Compound  Space group  Method  Result  measured
Li2O  Fm-3m  r²SCAN, of the electrons alone, at long wavelengths  refr. index 1.654; optical birefringence 0.000  refractive index 1.644 (at 589.3 nm, 293 K)
tetragonal strontium magnesium molybdenum oxide  -  r²SCAN  me* 1.30 m0  -